Computed values

DFT-PBEsol run on CaCd2C3N6 (C2/m) finished: bulk modulus B_0 = 89 GPa
PBE0@PBE run on trigonal Ga4 S3 Se1 (No. 156), V_S⁰ (site 2 of 3), 32-atom cell finished: computed widest DOS gap near the Fermi level E_F = 1.562 eV, computed E_LUMO − E_HOMO = 1.562 eV
PW91 run on corundum-type Ti₂O₃ (No. 167) (remark: doubtful) finished: DOS within ~0.4 eV of E_F = 0.500 states/eV per atom
r2SCAN+D3(BJ) run on trigonal S1 Se1 Ti1 (No. 156), sheet, 3 layers finished: cleaving energy = 0.4 J/m^2